Calculated properties

IrCoPbO6 (P312), neutral O interstitial, 27-atom cell, from the pure elements; r2SCAN; defect formation enthalpy ΔHf 1.22 eV
orthorhombic ScYN₂ (Pmm2); PBEsol; calculated gap between the highest occupied and lowest unoccupied levels 0.000 eV
monoclinic Sn₄Cu₂Ni (C2/m), (010)-oriented surface, 4.1 Å thick film; MACE-MPA-0 (machine-learned potential); surface energy γ 0.66 J/m^2
tetragonal Pd₉Y₂La (P4/mmm), Cu on the Pd site (Cu(Pd)) (site 2 of 4), 1 of 18 replaced; r2SCAN; mean density of states in a window of roughly ±0.4 eV centred on EF 0.268 states/eV per atom
CoAl2 (P4/mmm), neutral Co vacancy, 24-atom cell; r2SCAN+rVV10; mean density of states in a window of roughly ±0.4 eV centred on EF 0.415 states/eV per atom
TiPd2 (I4/mmm); HISS; mean density of states in a window of roughly ±0.2 eV centred on EF 0.425 states/eV per atom; mean Fermi velocity ⟨vF⟩ 4.207 10⁵ m/s
monoclinic K₂TeSe₃ (P2₁/c), (001)-oriented surface, 6.3 Å thick film; PBEsol; ionization potential 5.18 eV
tetragonal AuY₅Te₄ (I4/m), (001)-oriented surface, 12.1 Å thick film; r2SCAN; workfunction 3.21 eV
LaAuOS (Cmme); r2SCAN; cell parameter a 5.857 angstrom; length of lattice vector b 5.870 angstrom; length of lattice vector c 9.091 angstrom
tetragonal AuMg₂BaSi (I4mm); PET-OMat-S (machine-learned potential); single-crystal elastic constant C44 27.56 GPa; isotropic Poisson ratio (VRH) 0.281; vL (polycrystal) 3.779 km s⁻¹; polycrystalline transverse sound velocity 2.085 km s⁻¹; Debye temperature from elastic constants 236.9 K
cubic MnTi₄Se₈ (F-43m), (001)-oriented surface, 10.4 Å thick film; r2SCAN; total magnetic moment per atom 0.54 μ_B/atom
orthorhombic NiBaGe (Pnma), (010)-oriented surface, 4.2 Å thick film; r2SCAN; average nearest-neighbor distance ⟨dNN⟩ 2.492 angstrom; extent of the slab's atomic coordinates along the surface normal 3.077 angstrom; shortest interatomic distance 2.227 angstrom